Simulation summary

When the H2O/2OH defect from one additional water molecule in reduced-density a-InGaZnO₄ (5.24 g/cm³) (at a site beside a void where it rests at charge 0 as two hydroxyls, with O bonded to Ga at 1.97 Å, Zn at 2.06 Å, In at 2.42 Å, and O bonded to Ga at 1.96 Å, Ga at 1.98 Å) is calculated with DFT-r2SCAN (remark: a learned potential made the glass; not checked against measurements, and a related check on crystals missed; one site in one model), the energy of two hydroxyls relative to the intact molecule is -0.18 eV.